A Pt substitutional on Mo (PtMo) in molybdenite (molybdenum disulfide) (P6₃/mmc) (1 in every 8 substituted) was studied in LDA, where its substitution energy E_sub equals 4.8 eV. An Au substitutional on Ag (AuAg) (site 2 of 3) in Ag₂Cu (P3̄m1) (1 in every 24 substituted) was studied in BEEF-vdW (remark: doubtful: it includes the strain energy of another functional's geometry), where its substitution energy E_sub equals -0.2 eV. A Cd substitutional on Ag (CdAg) in beta-silver aluminate (1 in every 8 substituted) was studied in GGA-PBEsol, where its substitution energy E_sub equals -1.0 eV. Within MACE-MPA-0 (machine-learned potential), a Re substitutional on Mo (ReMo) (8-fold site) in a sheet of MoSTe (1 in every 12 substituted) is found to have a substitution energy E_sub of 1.1 eV. A Se substitutional on Si (SeSi) in β-lutetium pyrosilicate (1 in every 6 substituted) was studied in MACE-MPA-0 (machine-learned potential), where its substitution energy E_sub equals 7.6 eV. A Fe substitutional on Cr (FeCr) in C15 NbCr₂ (Fd3̄m) (1 in every 16 substituted) was studied in rMS-RPBEl, where its substitution energy E_sub equals 0.0 eV. A Rb substitutional on Cs (RbCs) (site 1 of 2) in Cs₃ReO₄ (I4̄2m) (1 in every 12 substituted) was studied in HSE (remark: doubtful: it includes the strain energy of another functional's geometry), where its substitution energy E_sub equals 0.1 eV. Within GGA-PBEsol, a Sr substitutional on Hf (SrHf) in Hf₂S (dihafnium sulfide) (P6₃/mmc) (1 in every 16 substituted) is found to have a substitution energy E_sub of 2.1 eV. Within GGA-PBEsol, a C substitutional on N (CN) (site 2 of 4) in ordered Sc₀.₆₂₅Al₀.₃₇₅N (P2/m) (1 in every 16 substituted) is found to have a substitution energy E_sub of 4.2 eV. C substituting for N (site 4 of 4) in Ta7NbN8 (C2) (1 in 24) was studied in r²SCAN, where its substitution energy E_sub equals 1.7 eV. A Hf substitutional on Zr (HfZr) (site 3 of 3) in Zr₅Ru₆Al (C2/m) (1 in every 10 substituted) was studied in r2SCAN+SOC (remark: doubtful: it includes the strain energy of another functional's geometry), where its substitution energy E_sub equals -0.3 eV. A Pb substitutional on In (PbIn) (site 5 of 8) in ordered InP₀.₁₂₅As₀.₈₇₅ (Cm) (1 in every 16 substituted) was studied in OFR2 (remark: doubtful: it includes the strain energy of another functional's geometry), where its substitution energy E_sub equals 1.3 eV. An In substitutional on Al (InAl) in Ga₂AlN₂As (Imm2) (1 in every 5 substituted) was studied in optB86b-vdW (remark: doubtful: it includes the strain energy of another functional's geometry), where its substitution energy E_sub equals 1.7 eV. Sn substituting for Ga in Sr4GaSi3 (Pmm2) (1 in 4) was studied in r2SCAN+rVV10, where its substitution energy E_sub equals -0.4 eV. A P substitutional on S (PS) (site 2 of 6) in ordered HfS₁.₂Te₀.₈ (P3m1) (1 in every 18 substituted) was studied in rev-vdW-DF2, where its substitution energy E_sub equals 2.5 eV. Within GGA-PBEsol, a Mg substitutional on Au (MgAu) in fluorite-type AuIn₂ (1 in every 8 substituted) (remark: doubtful) is found to have a substitution energy E_sub of 1.2 eV. A Li substitutional on Zn (LiZn) (site 3 of 5) in Ca₂Zn₇In (C222) (1 in every 21 substituted) was studied in PET-MAD-S 1.6 (machine-learned potential), where its substitution energy E_sub equals -0.1 eV. A K substitutional on Li (KLi) in LiO (lithium peroxide) (P4₂/mnm) (1 in every 16 substituted) was studied in HSE, where its substitution energy E_sub equals 1.9 eV. Within HSE, Pt substituting for Pd (10-fold site) in Pd2GeSi (P4mm) (1 in 16) is found to have a substitution energy E_sub of -0.1 eV. An As substitutional on S (AsS) in CsLiFeS₂ (Cmme) (1 in every 12 substituted) was studied in LDA (remark: doubtful: it includes the strain energy of another functional's geometry), where its substitution energy E_sub equals 2.3 eV. O substituting for N (next to 4 Ga) in In3Ga2N5 (I-4m2) (1 in 25) was studied in MACE-MPA-0 (machine-learned potential), where its substitution energy E_sub equals -2.3 eV. Within PET-OMat-S (machine-learned potential), a Ti substitutional on In (TiIn) in In₂S₃ (indium sulfide) (R3̄c) (1 in every 16 substituted) is found to have a substitution energy E_sub of -1.8 eV. O substituting for P (9-fold site) in CaRu6P4 (P-6m2) (1 in 12) was studied in r²SCAN, where its substitution energy E_sub equals 4.2 eV. A Hf substitutional on Ta (HfTa) (site 1 of 2) in ordered Ta₂W₂.₅Mo₀.₅ (P4/mmm) (1 in every 16 substituted) was studied in r²SCAN, where its substitution energy E_sub equals 0.8 eV. An As substitutional on Ge (AsGe) (site 2 of 7) in Sn₂Si₅Ge₇ (P1) (1 in every 14 substituted) was studied in HSE (remark: doubtful), where its substitution energy E_sub equals 0.5 eV. A Sc substitutional on Ca (Sc_Ca) in orthorhombic perovskite CaVO₃ (1 in every 8 substituted) was studied in r²SCAN, where its substitution energy E_sub equals -1.4 eV. A S substitutional on Se (SSe) (site 2 of 2) in NaCrSe₂ (R3m) (1 in every 14 substituted) was studied in SevenNet-0 (machine-learned potential), where its substitution energy E_sub equals -0.2 eV. Within r2SCAN+D3(BJ), a Br substitutional on N (BrN) in pyrite-type palladium pernitride (1 in every 32 substituted) (remark: doubtful) is found to have a substitution energy E_sub of 2.6 eV. Pb substituting for In in Y6PtIn2 (P-62m) (1 in 6) was studied in HSE, where its substitution energy E_sub equals -0.4 eV. Within HSE, a Ge substitutional on As (GeAs) (site 1 of 2) in InGa₅P₃As₃ (Pmm2) (1 in every 6 substituted) is found to have a substitution energy E_sub of 1.7 eV. Within rev-vdW-DF2, a Pb substitutional on Ge (PbGe) (next to 1 Ge and 4 Rh) in Y₂IrRh₃Ge₄ (C222) (1 in every 12 substituted) (remark: doubtful: it includes the strain energy of another functional's geometry) is found to have a substitution energy E_sub of 2.3 eV. Within r²SCAN, a B substitutional on Al (BAl) (site 2 of 4) in In₃GaAl₄P₈ (P3m1) (1 in every 12 substituted) is found to have a substitution energy E_sub of 2.4 eV.